{"compound": "amorphous indium magnesium oxide (In:Mg = 5:1 in atomic ratio) with interstitial hydrogen", "system": "145-atom model no. 5, EF = E_CBM, chemical potential from ½H₂", "method": "HSE", "remark": "a learned potential made the glass; the activation energy is too high, to judge by measurements on In-Ga-Zn oxides", "lowest formation energy plus long-range migration barrier (charge +1) [eV]": -0.46}
{"compound": "interstitial H in amorphous InGaZnO4 of low density (4.75 g/cm³)", "system": "168-atom sample no. 1, Fermi level at the conduction band minimum, against ½H2", "method": "r²SCAN", "remark": "a learned potential made the glass; the activation energy is too high, to judge by measurements", "lowest formation energy plus long-range migration barrier (charge +1) [eV]": 0.23}
{"compound": "H_i in a-In-Ga-Sn-O (In:Ga:Sn = 4:1:1)", "system": "155-atom model no. 3, EF = E_CBM, chemical potential from ½H₂", "method": "HISS", "remark": "a learned potential made the glass; the activation energy is too high, to judge by measurements on In-Ga-Zn oxides", "lowest formation energy plus long-range migration barrier (charge +1) [eV]": 0.10}
{"compound": "H_i in a-In-Ga-Mg-O (In:Ga:Mg = 1:1:1)", "system": "154-atom model no. 6, EF = E_CBM, chemical potential from ½H₂", "method": "HSE06 (relaxed in HSE06)", "remark": "a learned potential made the glass; the activation energy is too high, to judge by measurements on In-Ga-Zn oxides", "lowest formation energy plus long-range migration barrier (charge +1) [eV]": 0.70}